Calculated properties

Crystal  Space group  Theory  Near-Fermi-level density of states (DOS, window half-width ≈ 0.2 eV) [states/eV per atom]  Spin polarization near the Fermi level [%]  Maximum atom-resolved spin moment [Bohr magnetons]
CoCr2Se4  C2/m  r2SCAN+rVV10  0.381  46.08  3.073